DFT results

[r2SCAN] LaMg4Ga2 (space group P42/mnm): unscreened plasma energy of free electrons = 3.67 eV, lowest plasmon = 12.09 eV, plasmonic quality −ε1/ε2 at 633 nm = 0.49, sunlight absorbed by an opaque piece = 36 %, daylight through a 10 nm film = 22 %, width of hyperbolic range = 0.00 eV
[r2SCAN] BaIrAs2 (space group Cmcm): unscreened plasma energy of free electrons = 3.71 eV, least unscreened plasma energy over polarisations = 2.95 eV, lowest plasmon = 12.85 eV, sunlight absorbed by an opaque piece = 48 %, daylight through a 10 nm film = 33 %, width of hyperbolic range = 0.00 eV
[r2SCAN] L12-ordered Mn3Ir: unscreened plasma energy of free electrons = 4.31 eV, lowest plasmon = 21.22 eV, sunlight absorbed by an opaque piece = 41 %, daylight through a 10 nm film = 14 %, mean interband ε2 from 800 to 2500 nm = 26
[r2SCAN] La3YCu4 (space group P4/mmm): unscreened plasma energy of free electrons = 4.92 eV, least unscreened plasma energy over polarisations = 4.25 eV, lowest plasmon = 11.63 eV, plasmonic quality −ε1/ε2 at 633 nm = 0.19, sunlight absorbed by an opaque piece = 41 %, daylight through a 10 nm film = 33 %
[r2SCAN] NiHg4 (space group Im-3m): unscreened plasma energy of free electrons = 3.72 eV, lowest plasmon = 8.93 eV, plasmonic quality −ε1/ε2 at 633 nm = 0.36, sunlight absorbed by an opaque piece = 36 %, daylight through a 10 nm film = 25 %, mean interband ε2 from 800 to 2500 nm = 48
[r2SCAN] LiCaGe (space group Pnma): unscreened plasma energy of free electrons = 2.89 eV, least unscreened plasma energy over polarisations = 2.20 eV, lowest plasmon = 12.95 eV, sunlight absorbed by an opaque piece = 52 %, daylight through a 10 nm film = 57 %, width of hyperbolic range = 0.00 eV
[r2SCAN] LuPt2Si2 (space group P4/nmm): unscreened plasma energy of free electrons = 5.10 eV, least unscreened plasma energy over polarisations = 4.44 eV, lowest plasmon = 19.13 eV, plasmonic quality −ε1/ε2 at 633 nm = 0.15, sunlight absorbed by an opaque piece = 44 %, daylight through a 10 nm film = 39 %
[r2SCAN] ScMg3Zn8 (space group P3m1): unscreened plasma energy of free electrons = 4.33 eV, least unscreened plasma energy over polarisations = 3.97 eV, lowest plasmon = 12.35 eV, plasmonic quality −ε1/ε2 at 633 nm = 0.31, sunlight absorbed by an opaque piece = 30 %, daylight through a 10 nm film = 14 %
[r2SCAN] RhIr3Ge4 (space group Pm): unscreened plasma energy of free electrons = 4.83 eV, least unscreened plasma energy over polarisations = 3.21 eV, lowest plasmon = 20.97 eV, sunlight absorbed by an opaque piece = 50 %, daylight through a 10 nm film = 30 %, width of hyperbolic range = 0.24 eV
[r2SCAN] Ba2Au4In3Sb (space group P-4m2): unscreened plasma energy of free electrons = 3.61 eV, least unscreened plasma energy over polarisations = 2.12 eV, lowest plasmon = 10.08 eV, plasmonic quality −ε1/ε2 at 633 nm = 0.54, sunlight absorbed by an opaque piece = 36 %, daylight through a 10 nm film = 29 %
[r2SCAN+rVV10] La5CoBi2 (space group Pbam): unscreened plasma energy of free electrons = 1.73 eV, least unscreened plasma energy over polarisations = 1.18 eV, lowest plasmon = 10.83 eV, sunlight absorbed by an opaque piece = 52 %, daylight through a 10 nm film = 31 %, width of hyperbolic range = 0.00 eV
[r2SCAN] Zr6ZnGa (space group Pm-3): unscreened plasma energy of free electrons = 3.09 eV, lowest plasmon = 16.16 eV, plasmonic quality −ε1/ε2 at 633 nm = 0.34, sunlight absorbed by an opaque piece = 32 %, daylight through a 10 nm film = 20 %, mean interband ε2 from 800 to 2500 nm = 69